First-principles data

1. Ba₂Au₃SnSb₄ (space group #21): r2SCAN+rVV10 near-Fermi-level density of states (DOS, window half-width ≈ 0.4 eV) 0.317 states/eV per atom
2. Ba4In2Te5Se3 (space group P1): r2SCAN volume per atom 36.2 Å3/atom
3. NiCu₃ (space group #123), neutral Ni on the Cu site (NiCu) (next to 12 Cu), 32-atom cell: r2SCAN average outward breathing displacement of the defect's nearest neighbours -0.010 Å, largest atomic shift in the host crystal 0.013 Å
4. VFePtPd (space group #119), (100) surface, 7.5 Å film: PBEsol (remark: doubtful) WF 4.63 eV
5. In₅AlAs₂Sb₄ (space group #1), neutral As on the Sb site (AsSb) (site 4 of 4), 36-atom cell, from the pure elements: HSE06 (remark: doubtful: it includes the strain energy of another functional's geometry) formation enthalpy -0.26 eV
6. Ru₃Co₂Ni₂ (space group #8), (010) surface, 5.1 Å film: PBEsol magnetic moment per atom 0.50 μ_B/atom
7. Tl₃OAt (space group #194): r2SCAN+D4 hole eff. mass (directional harmonic avg.) 0.375 m_0
8. Fe₃CoSi₄ (space group #146), neutral C at an interstitial site (Cᵢ), 32-atom cell: PBEsol largest atomic shift in the host crystal 0.177 Å
9. ZnAl₃ (space group #12), Ga on the Zn site (GaZn), 1 in 9: LDA (remark: doubtful: it includes the strain energy of another functional's geometry) energy of substitution 0.02 eV
10. KNaCd2Sb2 (space group P-3m1): PET-OMAD-S (machine-learned potential) ΔH_f -0.33 eV atom⁻¹
11. ordered Hf₁.₅Zr₀.₅O (space group #12): r2SCAN speed of sound (shear waves, polycrystal) 3.129 km s⁻¹, Debye temperature from elastic constants 414.9 K
12. ordered Ga₀.₈₇₅Al₀.₁₂₅As₀.₈₇₅Sb₀.₁₂₅ (space group #160), neutral Ga on the As site (GaAs) (site 5 of 7), 48-atom cell: r2SCAN average outward breathing displacement of the defect's nearest neighbours -0.016 Å, largest atomic shift in the host crystal 0.053 Å
13. SrMgZnGa2 (space group I-4m2), Cd substituting for Ga, 1 in 10: PBEsol near-Fermi-level density of states (DOS, window half-width ≈ 0.4 eV) 0.442 states/eV per atom
14. BaAg₂Te₂ (space group #62), (010) surface, 6.9 Å film: PBEsol average nearest-neighbour interatomic distance 2.833 Å, slab thickness between the outermost nuclei 5.396 Å, separation of the closest pair of atoms 2.689 Å
15. SrMgAg₂Zn₂ (space group #164), (112̄0) surface, 9.0 Å film: PBEsol E_surf 0.93 J/m^2
16. Al4CO4 (space group Cmc21), Re substituting for Al (site 3 of 3), 1 in 16: HSE06 calculated maximum bandgap in the neighbourhood of the Fermi energy 1.734 eV, calculated HOMO-LUMO gap 1.734 eV, M_tot per cell 2 μ_B